According to DFT (r2SCAN), Cu₂SrO₂ in I4₁/amd, No. 141 (+2% strain along [001], no Poisson relaxation) has a computed energy gap of 2.1 eV. When unstrained Cu2SrO2 (I41/amd) is measured, the band gap is 3.3 eV (298 K).

According to PBEsol+SOC, Pt₃Fe₃Sb₂As in P6̄, No. 174 (at the lattice parameters of Fe₃Ni₃Sb₂As) has a computed energy gap of 0.0 eV.

According to PBE0, BiAuNaRb in Ama2, No. 40 has a computed energy gap of 1.7 eV.

At the Tersoff (force field) level, GeSi₃ in P6̄m2, No. 187 (under biaxial strain of -3% in the (0001) plane) shows a V/N of 20 Å³/atom.

At the DD-r2SCANH level, Hf₃S₄Se₂ in Cm, No. 8 shows a computed energy gap of 1.8 eV.

At the DFT (PBEsol) level, Hf2Sn in I4/mmm shows a V/N of 21 Å³/atom.

At the PBEsol+SOC level, Al₂Pd₅La in I4/mmm, No. 139 shows a D(E) averaged from about 0.2 eV below to about 0.2 eV above EF of 0.307 states/eV per atom.

At the HISS level, FePb in P6/mmm shows a min. optical phonon freq. at Γ (imag. as negative) of 41.35 cm⁻¹.